Computed values

According to HSE06 on r2SCAN+rVV10 geometries, a slab model of the monoclinic HfO$_{2}$ (101) surface (P21/c, free-standing, 5 cation layers) (unpassivated) (remark: not checked against measurements) has a γ$_{surf}$ (mean of both faces) of 1.66 J/m², a ΔE$_{tot}$ w.r.t. the bulk P21/c phase of 847.9 meV per cation and an absolute difference in E$_{vac}$ between the top and bottom surfaces of 0.76 eV.

At the r2SCAN on r2SCAN+rVV10 geometries level, an unsupported 8-cation-layer ZrO$_{2}$ (110) slab cleaved from the tetragonal P42/nmc phase (orientation given for a 3.6 × 3.6 × 5.2 Å bulk cell, uncapped film at its equilibrium in-plane lattice constants, areas referred to the as-cut film) (remark: not checked against measurements) shows a γ$_{surf}$ (mean of both faces) of 1.70 J/m², a ΔE$_{tot}$ w.r.t. the bulk P21/c phase of 430.9 meV per cation, a parent bulk phase energy with the monoclinic (P21/c) bulk set to zero of 79.8 meV per cation and an absolute difference in E$_{vac}$ between the top and bottom surfaces of 0.01 eV.

At the r2SCAN on r2SCAN+rVV10 geometries level, a slab model of the monoclinic Hf$_{0.5}$Zr$_{0.5}$O$_{2}$ (111) surface (P21/c, free-standing, 5 cation layers) (Hf and Zr ordered on alternate planes, bare slab biaxially strained by +1.5%) (remark: not checked against measurements) shows a γ$_{surf}$ (mean of both faces, relative to the equally strained crystal) of 1.47 J/m², an energy above the unstrained bulk P21/c phase of 471.0 meV per cation, a bulk energy change from the unstrained monoclinic (P21/c) phase to the parent crystal at the slab's strain of 9.1 meV per cation and an absolute difference in E$_{vac}$ between the top and bottom surfaces of 0.00 eV.